| Crystal | Space group | Case | Functional | Largest atomic spin magnetic moment [μ_B] |
|---|---|---|---|---|
| chromium(III) tantalate (110) | I41md | thickness t = 7.0 Å | r2SCAN+rVV10 | 2.395 |
| La6TiVO12 | P-62m | - | HSEsol | 1.808 |